compound	space group	case	functional	result
MgAl2S4	-	sheet	PBE+D3	average in-plane Young's modulus Y_2D 114.3 N/m
Ti2WFe9	R3m	-	PBE	lattice parameter a 5.115 Å; unit-cell parameter c 19.66 Å